Computed values

| crystal | space group | case | method | remark | result |
|---|---|---|---|---|---|
| Si0.5Ge0.5(100) with Si–OH and Ge–H on every dimer, alternating sides along the dimer row | - | surface O atom (bonded to Si, and to Zn of the adsorbate; level with the adsorbate-free surface's top heavy atom) beside the adsorbed product of the step O-H* + ZnEt2 → O-ZnEt* + C2H6, adsorption density 0.82 nm⁻² | r2SCAN on r2SCAN+rVV10 geometries | one random arrangement of the alloy; the product may have lower forms | Bader charge of O (ground state) -1.46 e; Bader charge of O (with the core hole, counting its charge) -0.86 e |
| amorphous HfO2 with 6.7 OH per nm² | - | surface Hf atom (bonded to 7 O and H; 3.7 Å below the adsorbate-free surface's top heavy atom) beside intact adsorbed AlHMe2, coverage 0.84 per nm² | HSE06 ΔSCF on r2SCAN+rVV10 geometries | its lab check passed, but had no case like this; one small patch, and a learned potential made the glass; less sure for a transition metal in a compound | core-level Hf 4f7/2 binding-energy shift (relative to the substrate's own line) 0.33 eV |
| zinc-blende GaAs | F-43m | Au on Ga's site, neutral, 2 unpaired electrons, 1e20 defects/cm³ | HSE06 (partly with r2SCAN force constants) + T-matrix and Boltzmann transport | the same calculation in r2SCAN missed its lab check; leaves out scattering by the defect's spin or reorientation; rough, as its electronic state depends on the k-points | mean phonon-defect scattering rate (0.5 THz) 0.59 ns⁻¹; mean phonon-defect scattering rate (1 THz) 55 ns⁻¹; mean phonon-defect scattering rate (1.5 THz) 170 ns⁻¹; mean phonon-defect scattering rate (2 THz) 85 ns⁻¹; mean phonon-defect scattering rate (3 THz) 62 ns⁻¹; mean phonon-defect scattering rate (4 THz) 68 ns⁻¹ |
| first transition state in the aqueous cleavage of the Si-Si bond of SiH(SiH3)2-SiH3 (a cluster model of silicon) by HF | - | 1 further explicit water, etchant at 1 mol/L, associative path; at this point: Si-F forms and H transfer | B3LYP-D4/C-PCM | - | Si-Si distance (bond to the leaving group) 2.354 Å; magnitude of the imaginary frequency 203 cm-1; Si-F distance (forming bond) 1.854 Å; angle between the forming bond and the bond to the leaving group 88 degrees |
| bilayer of MoSSe (S-Mo-Se from the bottom) on MoSSe (Se-Mo-S from the bottom) in AbA AbA stacking | - | out-of-plane pressure of 4 GPa, stacking labeled bottom to top, anions in uppercase | r2SCAN+rVV10 | not checked against measurements | energy (enthalpy) relative to AbA BcB stacking 208.15 meV per unit cell; interlayer spacing between the facing atomic planes 3.308 Å |
| TiSi2 | Fddd | interstitial S, another low site, S takes a site of Si and pushes that atom out, S next to 5 Ti and 7 Si, host Si displaced off the lattice sites, 0.06 Å from the nearest ideal Si site | r2SCAN | not checked against measurements; the lowest interstitial has a host atom off its site, which may take a high barrier to reach | relative energy (above r2SCAN's most stable site, which has S next to 5 Ti and 4 Si, host Si displaced off the lattice sites; without zero-point energy) 0.08 eV |
| the reaction CH3CH2OH* → CH3CHOH* + H* on Mo(110) precovered with 5.3 I per nm² | - | 1.12 nm² cell | RPBE//rev-vdW-DF2 | the layer rearranges into a higher form than its reference, and a lower one may exist; the barrier may be too high, as the path starts above the reactants' lowest state; the reactant is unbound in this method, so this means little | activation barrier from the adsorbed reactant 1.45 eV |
| cubic zirconium mononitride | - | zirconium vacancy paired with a nickel atom occupying a zirconium lattice site, at the energy minimum of the migration path | r2SCAN | a rival form or path lies close; not checked against measurements | lowest principal value of the elastic dipole (positive if it expands the crystal) -11.2 eV; middle principal value of the elastic dipole (positive if it expands the crystal) -5.5 eV; highest principal value of the elastic dipole (positive if it expands the crystal) -2.0 eV |